Computed values

* aluminum nitride (AlN), Zr_Al–Zr_Al pair, charge -1, spin 1/2, about Cs symmetry, nucleus: Al with 4 N at 1.88 to 1.90 Å, 5.4 Å from the atom with the most spin, mean of 2 alike: PBEsol on HSE06 geometries ²⁷Al CQ 1.65 MHz, N↑ − N↓ in the atom's Voronoi cell 0.002 electrons
* α-Al2O3 (space group R-3c), interstitial Ta, charge 0, spin 1/2, about C1 symmetry, nucleus: Al with 6 O at 1.83 to 2.05 Å, 2.96 Å from the atom with the most spin: DFT-HSE06 ²⁷Al CQ -5.62 MHz, η 0.46, N↑ − N↓ in the atom's Voronoi cell 0.005 electrons, site-projected net spin of s character (PAW sphere) 0.002 electrons, d-projected spin magnetization within the atom's PAW sphere 0.001 electrons